3C-SiC (F-43m) with Al on 3.7% of the C sites (1.8×10²¹ cm⁻³), periodic array of neutral dopants, at the undoped r2SCAN lattice, no spin-orbit coupling by TASK on r²SCAN geometries (remark: not checked against measurements) -> shift of the conduction band edge on doping (aligned at the host's cores) 0.043 eV, spectral weight kept by the conduction band edge 92 %, share of the conduction band edge on Al 4.4 %, spin splitting of the conduction band edge (minority minus majority) 0.038 eV
gas-phase reaction W(NMe2)6 + H2O → W(NMe2)5(OH) + HNMe2 by ωB97M-V//PBE0-D3(BJ) (remark: not checked against measurements) -> reaction enthalpy at 298 K -23.1 kJ/mol, Gibbs energy of reaction at 298 K and 1 bar -41 kJ/mol, Gibbs energy of reaction at 500 K and 1 bar -53 kJ/mol, Gibbs energy of reaction at 700 K and 1 bar -64 kJ/mol